Calculated properties

compound & space group & case & functional & remark & E_vac − EF [eV] & observed \\
\hline
Ni2AsBi & P-6m2 & (11-20) surface, 3.8 Å film & r2SCAN & doubtful & 4.26 & - \\
(100) Ag3Cd surface & Pnnm & slab thickness = 5.0 Å & PBEsol & - & 4.38 & - \\
(010) Ru2SnSeS2 surface & Pc & slab thickness = 18.1 Å & LDA & - & 4.42 & - \\
clinocervantite (antimony(III,V) oxide) & - & (001) slab, slab thickness = 9.1 Å & r2SCAN & - & 5.43 & - \\
GeBi2Te4 & - & neutral Ge-on-Bi antisite defect (site 1 of 2) in a sheet, calculated in a cell of 28 atoms & LDA & doubtful & 5.42 & - \\
(100) TiGeSb surface & P4/nmm & slab thickness = 9.2 Å & PBE & - & 4.30 & - \\
(001) AuIn2Sn2 surface & C2/m & slab thickness = 19.1 Å & PBEsol & - & 4.04 & - \\
(110) L21-TiNi2Al surface & - & slab thickness = 8.3 Å & LDA & - & 4.48 & - \\
calcium diazenide (CaN2) & I4/mmm & (100) slab, slab thickness = 5.3 Å & PBEsol & - & 2.62 & - \\
Ru2NiAl3 & Cmmm & (100) surface, 4.1 Å film & PBE & - & 4.84 & - \\
IrWO5 & Amm2 & (010) surface, 5.9 Å film & PBE & - & 5.17 & - \\
TiSSe & P3m1 & free-standing 2D crystal, layer count 2 & LDA & - & 5.82 & - \\
VSnSSe3 & Cm & sheet, 1 layer & PBE & doubtful & 5.45 & - \\
(100) TiNbO4 surface & Cmmm & slab thickness = 6.6 Å & PBE & - & 4.72 & - \\
(100) GaAl5As6 surface & C2/m & slab thickness = 6.7 Å & PBE & - & 4.53 & - \\
zirconium mononitride (ZrN) & P63/mmc & (10-10) slab, slab thickness = 8.2 Å & PBE & - & 4.06 & ZrN (Fm-3m): work function 3.9 eV \\
Hf2Te3S3 & Pm & free-standing 2D crystal, layer count 3 & PBE+D3(BJ) & - & 4.78 & - \\
(10-10) PdNiSi surface & P-62m & slab thickness = 16.0 Å & PBEsol & - & 4.65 & - \\
(100) TaMoC2 surface & Imm2 & slab thickness = 4.4 Å & vdW-DF2 & - & 4.01 & - \\
Ru3Ga & I4/mmm & (100) surface, 3.7 Å film & LDA & - & 4.97 & - \\
(010) Hf4CN surface & Cmmm & slab thickness = 7.6 Å & r2SCAN+rVV10 & - & 3.58 & - \\
tin ditelluride (SnTe2) & - & free-standing 2D crystal & PBEsol & - & 5.05 & - \\
Ni2MgSn & Fm-3m & (110) surface, 12.9 Å film & PBE & - & 4.21 & - \\
GeP & - & neutral Ge-on-P antisite (site 3 of 3) in a sheet, 36-atom cell & PBE & - & 5.60 & - \\
L12 Ni3Fe & Pm-3m & (111) surface, 6.0 Å film & PBEsol & - & 5.16 & - \\
(010) ZrTiSi2 surface & Pmc21 & slab thickness = 10.4 Å & optB88-vdW & - & 4.06 & - \\
(010) BaSr surface & Cmmm & slab thickness = 16.8 Å & PBEsol & - & 2.62 & - \\
actinium (Ac) & Fm-3m & (110) slab, slab thickness = 11.7 Å & PBEsol & - & 2.83 & - \\
(010) CoPtAl2 surface & Pmc21 & slab thickness = 20.6 Å & LDA & - & 5.08 & - \\
(100) PtPdSi2 surface & Pmn21 & slab thickness = 3.5 Å & PBE & - & 4.85 & - \\
CdI2-type ferrous bromide & P-3m1 & free-standing 2D crystal, 1-layer-thick film & rev-vdW-DF2 & - & 5.41 & - \\
(110) CuSn4 surface & Ccce & slab thickness = 5.7 Å & PBEsol & - & 4.24 & - \\